According to r2SCAN meta-GGA, a sheet of WMoS4 (+1.5% uniaxial strain in its plane, at right angles to a shortest lattice vector, other dimensions held) has an energy relative to the unstrained cell of 2.932 meV/atom and a uniaxial stress, positive in tension of 2.110 N/m. According to DFT (PBEsol), MgIn2HfO6 (space group P-3m1, #164) (+0.75% [11-20] uniaxial strain) (remark: doubtful) has a hole mass (harmonic mean over directions) of 1.455 m_e.